ferroelectric orthorhombic hafnium(IV) oxide, tungsten at the hafnium position, q = +1, S = 1/2, approximately C1 symmetry by DD-PBE0 on HSE06 geometries (remark: the electron may be partly the host's own) => spin population summed over all Hf atoms 0.03 electrons, spin population summed over all O atoms 0.21 electrons, spin population summed over all W atoms 0.75 electrons
ordered Hf0.5Zr0.5O2 in #7, manganese at the hafnium position, polar orthorhombic structure, Hf and Zr in alternate (001) atomic planes, charge -1, spin quantum number 2, close to C1 point symmetry by PBEsol on HSE06 geometries => spin population summed over all Hf atoms 0.02 electrons, spin population summed over all Mn atoms 3.69 electrons, spin population summed over all O atoms 0.25 electrons, spin population summed over all Zr atoms 0.04 electrons